Computed values

Within r²SCAN, La2MnC2 (C2/m) is found to have a calculated energy gap of 0.00 eV. Within HSE, MnSO3 (No. 14) is found to have a calculated energy gap of 5.60 eV. Within HSE, Sr2Pd6Sn (No. 12) is found to have a calculated energy gap of 0.00 eV. Bi4SnS7 (No. 11) was studied in HSE, where its calculated energy gap equals 1.17 eV. CsUTe2 (No. 194) was studied in HSE, where its calculated energy gap equals 1.17 eV. Within HSE, MnGa2Cl8 (No. 12) is found to have a calculated energy gap of 4.95 eV. Na2MgB4N4H20 (No. 88) was studied in HSE, where its calculated energy gap equals 6.52 eV. TlSmP2Se6 (No. 4) was studied in HSE (remark: 4f levels left out), where its calculated energy gap equals 2.09 eV. Within r²SCAN, TaNb6Sb (No. 38) is found to have a calculated energy gap of 0.00 eV. KPbBrF2 (No. 63) was studied in HSE, where its calculated energy gap equals 5.19 eV. MnRh7 (No. 225) was studied in HSE, where its calculated energy gap equals 0.00 eV. Within HSE, TlTm2CuS4 (No. 63) (remark: 4f levels left out) is found to have a calculated energy gap of 1.74 eV. Within HSE, SrMg5Bi4 (No. 164) is found to have a calculated energy gap of 0.59 eV. Sc2Pt7Al12 (P-6) was studied in r²SCAN, where its calculated energy gap equals 0.00 eV. Within HSE, Tl2CdSnTe4 (No. 121) is found to have a calculated energy gap of 0.76 eV. Within HSE, InTe2 (No. 12) is found to have a calculated energy gap of 0.09 eV. C15H11CuN11 (No. 2) was studied in r2SCAN+rVV10, where its calculated energy gap equals 1.54 eV. Within HSE, SrV3O8 (No. 12) is found to have a calculated energy gap of 2.40 eV. KUTiO5 (C2/c) was studied in HSE, where its calculated energy gap equals 3.81 eV. Within HSE, CdGaAlSe3S (No. 1) is found to have a calculated energy gap of 3.03 eV. NbV3O10 (P-4m2) was studied in HSE, where its calculated energy gap equals 2.61 eV. BaTb2S4 (No. 62) was studied in HSE (remark: 4f levels left out), where its calculated energy gap equals 2.58 eV. Within r²SCAN, Na2AcAlH8 (P2/m) is found to have a calculated energy gap of 1.88 eV. Ba6Pd3O (No. 36) was studied in HSE, where its calculated energy gap equals 0.00 eV.